Formula, Space group, Theory, net magnetic moment μ [μB per atom]
Li2NH, Pmmn, r²SCAN+D3, 0.00
defect chalcopyrite HgAl2S4, -, r2SCAN, 0.00
TiAs, P63/mmc, rev-vdW-DF2, 0.00
CoPdAs, P4/nmm, r2SCAN, 0.00
calcite-type MgCO3, -, HSE06, 0.00
NaLi3Ba2As3, P-62m, r²SCAN+rVV10, 0.00
NaVSb2, P-6m2, r²SCAN+rVV10, 0.07
NH4GaF4, I-4c2, r²SCAN+D4, 0.00
In2HfBr6, P-3, r²SCAN+rVV10, 0.00
Y6WO12, R-3, HSE06, 0.00
CsCuCl2, Cmcm, r²SCAN+rVV10, 0.00
Th5Sn3, P63/mcm, r2SCAN, 0.00